Simulation summary

| Crystal | System | Theory | Remark | ΔEf (charge 0) [eV] | ΔEf (charge -2) [eV] |
|---|---|---|---|---|---|
| interstitial oxygen in amorphous indium gallium zinc oxide (In:Ga:Zn = 2:3:1) | at a site where it rests at charge 0 as a peroxide ion, with O bonded to Ga at 1.94 Å, In at 2.25 Å, Ga at 2.29 Å, and O bonded to In at 2.21 Å, In at 2.35 Å, Fermi level at the conduction band minimum, against ½O2 | r2SCAN meta-GGA | a learned potential made the glass; not checked against measurements, and a related check on crystals missed; one site in one model | 0.90 | -0.91 |